| Compound | Space group | Case | Method | Result |
|---|---|---|---|---|
| La2Se3 | P21/m | Se-site As (4-fold site), 1-in-24 replacement | HSE06 | unit-cell parameter a 8.340 angstrom; unit-cell parameter b 4.276 angstrom; cell parameter along the c axis 8.545 angstrom; ⟨d⟩ from the doped site to its 4 NNs 2.999 angstrom; ΔV_atom/V_atom 0.038 % |
| Hg3Zn3S4Se2 | Pmm2 | - | r2SCAN | unit-cell parameter a 4.015 angstrom; unit-cell parameter b 4.033 angstrom; cell parameter along the c axis 17.51 angstrom |
| ordered HgGeP0.5As1.5 | C2 | As-site S (site 2 of 2), S doping level: 16.7% | r2SCAN | unit-cell parameter a 12.68 angstrom; unit-cell parameter b 5.940 angstrom; cell parameter along the c axis 5.947 angstrom; ⟨d⟩ from the doped site to its 4 NNs 2.660 angstrom; ΔV_atom/V_atom 1.443 % |
| Ni2CuAl2 | R3m | - | r2SCAN | unit-cell parameter a 2.668 angstrom; cell parameter along the c axis 29.52 angstrom |
| ordered Hf0.75Zr0.25Se1.75Te0.25 | P3m1 | - | r2SCAN+D3(BJ) | unit-cell parameter a 3.772 angstrom; cell parameter along the c axis 25.15 angstrom |
| Zr3Fe2Ir | P4/mmm | Ag substituting for Ir, 1 in 4 | PBEsol | unit-cell parameter a 3.177 angstrom; cell parameter along the c axis 9.646 angstrom; ⟨d⟩ from the doped site to its 8 NNs 2.846 angstrom; ΔV_atom/V_atom 0.754 % |
| NiB | Cmcm | Ga substituting for Ni, 1 in 12 | r2SCAN | unit-cell parameter a 2.982 angstrom; unit-cell parameter b 7.342 angstrom; cell parameter along the c axis 2.971 angstrom; ⟨d⟩ from the doped site to its 7 NNs 2.254 angstrom; ΔV_atom/V_atom 2.984 % |
| CsCO3 | R-3c | - | r2SCAN | unit-cell parameter a 5.990 angstrom; cell parameter along the c axis 22.77 angstrom; ρ_calc 2.716 g cm⁻³; average nearest-neighbor distance 1.634 angstrom; closest atom–atom distance 1.269 angstrom |
| Ba2AgZn3In4 | P-4m2 | - | r2SCAN | unit-cell parameter a 4.778 angstrom; cell parameter along the c axis 11.36 angstrom |
| Ti3VWC5 | R3m | C-site B (site 4 of 5), 1-in-20 replacement | r2SCAN | unit-cell parameter a 3.043 angstrom; cell parameter along the c axis 37.26 angstrom; ⟨d⟩ from the doped site to its 6 NNs 2.185 angstrom; ΔV_atom/V_atom 0.372 % |
| Ba2V5O9 | P4/mmm | - | r2SCAN | unit-cell parameter a 3.922 angstrom; cell parameter along the c axis 11.72 angstrom |
| YRu2Ga2B | P4/mmm | - | r2SCAN | unit-cell parameter a 4.158 angstrom; cell parameter along the c axis 5.411 angstrom |